tetragonal Sc5Se4Si in I4/m, no. 87, wavelength: 633, thickness: 10 by GGA-PBEsol => b* component in CIE L*a*b* color space 4, C*_ab 5, total solar absorptance of a smooth, flat surface 54 %, light transmittance τ_v of a layer of thickness 10 nm under daylight illumination 40 %, hyperbolic bandwidth 0.00 eV, absolute reflectance anisotropy between polarizations at 633 nm 5 points
orthorhombic Nb5RhTa6 in Immm, no. 71, wavelength: 633, thickness: 10 by GGA-PBEsol => b* component in CIE L*a*b* color space 4, C*_ab 4, total solar absorptance of a smooth, flat surface 31 %, light transmittance τ_v of a layer of thickness 10 nm under daylight illumination 20 %, hyperbolic bandwidth 0.00 eV, absolute reflectance anisotropy between polarizations at 633 nm 1 points
Ag2BiCuSe4 in I-4, wavelength: 633, thickness: 10 by GGA-PBEsol => b* component in CIE L*a*b* color space 1, C*_ab 8, total solar absorptance of a smooth, flat surface 65 %, light transmittance τ_v of a layer of thickness 10 nm under daylight illumination 47 %, hyperbolic bandwidth 0.00 eV, absolute reflectance anisotropy between polarizations at 633 nm 1 points
Heusler AlNi2Sc, wavelength: 633, thickness: 10 by GGA-PBEsol => b* component in CIE L*a*b* color space -1, C*_ab 2, total solar absorptance of a smooth, flat surface 41 %, light transmittance τ_v of a layer of thickness 10 nm under daylight illumination 35 %, hyperbolic bandwidth 0.00 eV, absolute reflectance anisotropy between polarizations at 633 nm 0 points
CoCuAl3 in P3m1, wavelength: 633, thickness: 10 by r2SCAN meta-GGA => b* component in CIE L*a*b* color space -6, C*_ab 6, total solar absorptance of a smooth, flat surface 50 %, light transmittance τ_v of a layer of thickness 10 nm under daylight illumination 35 %, hyperbolic bandwidth 0.00 eV, absolute reflectance anisotropy between polarizations at 633 nm 5 points
hexagonal Ge3Nd2Zn6 in P-62m, no. 189, wavelength: 918, thickness: 10 by r2SCAN meta-GGA => b* component in CIE L*a*b* color space 0.0, C*_ab 2, total solar absorptance of a smooth, flat surface 43 %, light transmittance τ_v of a layer of thickness 10 nm under daylight illumination 10 %, hyperbolic bandwidth 0.00 eV, absolute reflectance anisotropy between polarizations at 918 nm 1 points
monoclinic CoSi2Y2 in C2/m, no. 12, wavelength: 1064, thickness: 10 by GGA-PBEsol => b* component in CIE L*a*b* color space 4, C*_ab 4, total solar absorptance of a smooth, flat surface 50 %, light transmittance τ_v of a layer of thickness 10 nm under daylight illumination 28 %, hyperbolic bandwidth 0.00 eV, absolute reflectance anisotropy between polarizations at 1064 nm 9 points
monoclinic HfN5Ti5 in Cm, no. 8, wavelength: 496, thickness: 10 by r2SCAN meta-GGA => b* component in CIE L*a*b* color space 6, C*_ab 6, total solar absorptance of a smooth, flat surface 33 %, light transmittance τ_v of a layer of thickness 10 nm under daylight illumination 26 %, hyperbolic bandwidth 0.00 eV, absolute reflectance anisotropy between polarizations at 496 nm 4 points
tetragonal C4CaCr4 in I4/m, no. 87, wavelength: 555, thickness: 200 by GGA-PBEsol => b* component in CIE L*a*b* color space 6, C*_ab 9, total solar absorptance of a smooth, flat surface 48 %, light transmittance τ_v of a layer of thickness 200 nm under daylight illumination 0.00 %, hyperbolic bandwidth 0.00 eV, absolute reflectance anisotropy between polarizations at 555 nm 1 points
hexagonal CuDySn in P63mc, no. 186, wavelength: 231, thickness: 10 by r2SCAN meta-GGA => b* component in CIE L*a*b* color space 8, C*_ab 8, total solar absorptance of a smooth, flat surface 50 %, light transmittance τ_v of a layer of thickness 10 nm under daylight illumination 17 %, hyperbolic bandwidth 0.08 eV, absolute reflectance anisotropy between polarizations at 231 nm 4 points
FeB-type hafnium monosilicide in Pnma, no. 62, wavelength: 633, thickness: 10 by r2SCAN meta-GGA => b* component in CIE L*a*b* color space 6, C*_ab 6, total solar absorptance of a smooth, flat surface 45 %, light transmittance τ_v of a layer of thickness 10 nm under daylight illumination 26 %, hyperbolic bandwidth 0.00 eV, absolute reflectance anisotropy between polarizations at 633 nm 0 points
orthorhombic Ca3Ge4Zn4 in Immm, no. 71, wavelength: 920, thickness: 10 by r2SCAN meta-GGA => b* component in CIE L*a*b* color space -4, C*_ab 4, total solar absorptance of a smooth, flat surface 48 %, light transmittance τ_v of a layer of thickness 10 nm under daylight illumination 14 %, hyperbolic bandwidth 0.12 eV, absolute reflectance anisotropy between polarizations at 920 nm 4 points
orthorhombic AuPd8Te2 in Pnma, no. 62, wavelength: 633, thickness: 10 by r2SCAN meta-GGA => b* component in CIE L*a*b* color space 5, C*_ab 5.1, total solar absorptance of a smooth, flat surface 37 %, light transmittance τ_v of a layer of thickness 10 nm under daylight illumination 24 %, hyperbolic bandwidth 0.00 eV, absolute reflectance anisotropy between polarizations at 633 nm 1 points
tetragonal SiTi3 in P42/n, no. 86, wavelength: 555, thickness: 10 by GGA-PBEsol => b* component in CIE L*a*b* color space 3, C*_ab 3, total solar absorptance of a smooth, flat surface 43 %, light transmittance τ_v of a layer of thickness 10 nm under daylight illumination 24.3 %, hyperbolic bandwidth 0.00 eV, absolute reflectance anisotropy between polarizations at 555 nm 1 points
Hf2GeAs3 in P-4m2, wavelength: 633, thickness: 10 by r2SCAN meta-GGA => b* component in CIE L*a*b* color space -3, C*_ab 3, total solar absorptance of a smooth, flat surface 47 %, light transmittance τ_v of a layer of thickness 10 nm under daylight illumination 26 %, hyperbolic bandwidth 0.00 eV, absolute reflectance anisotropy between polarizations at 633 nm 4 points
monoclinic NdPrSb4 in C2/m, no. 12, wavelength: 633, thickness: 10 by r2SCAN meta-GGA => b* component in CIE L*a*b* color space 1, C*_ab 4, total solar absorptance of a smooth, flat surface 45 %, light transmittance τ_v of a layer of thickness 10 nm under daylight illumination 36 %, hyperbolic bandwidth 0.51 eV, absolute reflectance anisotropy between polarizations at 633 nm 12 points
FeIr5Al6 in Cmmm, wavelength: 633, thickness: 10 by r2SCAN meta-GGA => b* component in CIE L*a*b* color space 3, C*_ab 3, total solar absorptance of a smooth, flat surface 50 %, light transmittance τ_v of a layer of thickness 10 nm under daylight illumination 33 %, hyperbolic bandwidth 0.00 eV, absolute reflectance anisotropy between polarizations at 633 nm 1 points
orthorhombic SSc2 in Pnma, no. 62, wavelength: 633, thickness: 10 by r2SCAN meta-GGA => b* component in CIE L*a*b* color space 10, C*_ab 10, total solar absorptance of a smooth, flat surface 50 %, light transmittance τ_v of a layer of thickness 10 nm under daylight illumination 37 %, hyperbolic bandwidth 0.00 eV, absolute reflectance anisotropy between polarizations at 633 nm 3 points
monoclinic AsSc3Te2 in C2/m, no. 12, wavelength: 555, thickness: 200 by GGA-PBEsol => b* component in CIE L*a*b* color space -3, C*_ab 4, total solar absorptance of a smooth, flat surface 59 %, light transmittance τ_v of a layer of thickness 200 nm under daylight illumination 0.00 %, hyperbolic bandwidth 0.18 eV, absolute reflectance anisotropy between polarizations at 555 nm 3 points
monoclinic CoSe8Ti4 in C2/m, no. 12, wavelength: 633, thickness: 10 by r2SCAN meta-GGA => b* component in CIE L*a*b* color space 6, C*_ab 6, total solar absorptance of a smooth, flat surface 60 %, light transmittance τ_v of a layer of thickness 10 nm under daylight illumination 41 %, hyperbolic bandwidth 0.00 eV, absolute reflectance anisotropy between polarizations at 633 nm 7 points
monoclinic CrTe4TiV in Cm, no. 8, wavelength: 633, thickness: 10 by r2SCAN meta-GGA => b* component in CIE L*a*b* color space -2, C*_ab 2, total solar absorptance of a smooth, flat surface 62 %, light transmittance τ_v of a layer of thickness 10 nm under daylight illumination 38 %, hyperbolic bandwidth 0.00 eV, absolute reflectance anisotropy between polarizations at 633 nm 4 points
orthorhombic GaTi3Zn2 in Cmmm, no. 65, wavelength: 555, thickness: 200 by GGA-PBEsol => b* component in CIE L*a*b* color space -1, C*_ab 1, total solar absorptance of a smooth, flat surface 43 %, light transmittance τ_v of a layer of thickness 200 nm under daylight illumination 0.00 %, hyperbolic bandwidth 0.00 eV, absolute reflectance anisotropy between polarizations at 555 nm 4 points
trigonal Ag3O in P-31m, no. 162, wavelength: 633, thickness: 10 by GGA-PBEsol => b* component in CIE L*a*b* color space 1, C*_ab 5, total solar absorptance of a smooth, flat surface 57 %, light transmittance τ_v of a layer of thickness 10 nm under daylight illumination 28 %, hyperbolic bandwidth 0.00 eV, absolute reflectance anisotropy between polarizations at 633 nm 4 points
tetragonal MoTe4Ti4 in I4/m, no. 87, wavelength: 633, thickness: 10 by GGA-PBEsol => b* component in CIE L*a*b* color space 3, C*_ab 5, total solar absorptance of a smooth, flat surface 48 %, light transmittance τ_v of a layer of thickness 10 nm under daylight illumination 30 %, hyperbolic bandwidth 0.00 eV, absolute reflectance anisotropy between polarizations at 633 nm 6 points
hexagonal TeY2Zn2 in P-6m2, no. 187, wavelength: 633, thickness: 10 by r2SCAN+rVV10 => b* component in CIE L*a*b* color space -7, C*_ab 11, total solar absorptance of a smooth, flat surface 53 %, light transmittance τ_v of a layer of thickness 10 nm under daylight illumination 58 %, hyperbolic bandwidth 0.00 eV, absolute reflectance anisotropy between polarizations at 633 nm 21 points
tetragonal SeTa3 in P4/nmm, no. 129, wavelength: 633, thickness: 10 by r2SCAN meta-GGA => b* component in CIE L*a*b* color space 9, C*_ab 9, total solar absorptance of a smooth, flat surface 44 %, light transmittance τ_v of a layer of thickness 10 nm under daylight illumination 32 %, hyperbolic bandwidth 0.01 eV, absolute reflectance anisotropy between polarizations at 633 nm 11 points
orthorhombic Sc2Sn5 in Pmmn, no. 59, wavelength: 633, thickness: 10 by GGA-PBEsol => b* component in CIE L*a*b* color space 1, C*_ab 2, total solar absorptance of a smooth, flat surface 32 %, light transmittance τ_v of a layer of thickness 10 nm under daylight illumination 18 %, hyperbolic bandwidth 0.00 eV, absolute reflectance anisotropy between polarizations at 633 nm 7 points
ScZr2In in I4/mmm, wavelength: 555, thickness: 200 by GGA-PBEsol => b* component in CIE L*a*b* color space 0.0, C*_ab 4, total solar absorptance of a smooth, flat surface 39 %, light transmittance τ_v of a layer of thickness 200 nm under daylight illumination 0.00 %, hyperbolic bandwidth 0.00 eV, absolute reflectance anisotropy between polarizations at 555 nm 12 points
monoclinic C2Hf3O in C2/m, no. 12, wavelength: 633, thickness: 10 by r2SCAN meta-GGA => b* component in CIE L*a*b* color space 27, C*_ab 28, total solar absorptance of a smooth, flat surface 41 %, light transmittance τ_v of a layer of thickness 10 nm under daylight illumination 55 %, hyperbolic bandwidth 0.00 eV, absolute reflectance anisotropy between polarizations at 633 nm 21 points
ScNiBC in P4/nmm, wavelength: 633, thickness: 10 by GGA-PBEsol => b* component in CIE L*a*b* color space 0.0, C*_ab 0.0, total solar absorptance of a smooth, flat surface 47 %, light transmittance τ_v of a layer of thickness 10 nm under daylight illumination 24 %, hyperbolic bandwidth 0.00 eV, absolute reflectance anisotropy between polarizations at 633 nm 11 points
tetragonal Al4ScV2 in I4/mmm, no. 139, wavelength: 633, thickness: 10 by GGA-PBEsol => b* component in CIE L*a*b* color space 12, C*_ab 13, total solar absorptance of a smooth, flat surface 46 %, light transmittance τ_v of a layer of thickness 10 nm under daylight illumination 26 %, hyperbolic bandwidth 0.00 eV, absolute reflectance anisotropy between polarizations at 633 nm 4 points
monoclinic OTi4Zn2 in C2/m, no. 12, wavelength: 555, thickness: 200 by GGA-PBEsol => b* component in CIE L*a*b* color space 2, C*_ab 3, total solar absorptance of a smooth, flat surface 44 %, light transmittance τ_v of a layer of thickness 200 nm under daylight illumination 0.00 %, hyperbolic bandwidth 0.00 eV, absolute reflectance anisotropy between polarizations at 555 nm 7 points